{"formula": "amorphous SiO2 with 4.1 OH per nm²", "case": "C atom (in C8H18MoN2; bonded to N and 3 C; C-N 1.44 Å, C-C 1.53 Å) of the adsorbed product of the step O-H* + O-Mo(NtBu)2(NMe2)* → (O)2Mo(NtBu)2* + HNMe2 (earlier: Mo(NtBu)2(NMe2)2 binds at O-H and loses NMe2 as HNMe2), coverage 0.69 per nm²", "xc": "PBEsol ΔSCF on r2SCAN+rVV10 geometries", "remark": "not checked against measurements; one small patch, and a learned potential made the glass; the surface is metastable, as it has a lower form; the product may have lower forms", "core-level C 1s binding-energy shift (relative to C bonded to N and 3 C in gaseous Mo(NtBu)2(NMe2)2) [eV]": 0.68}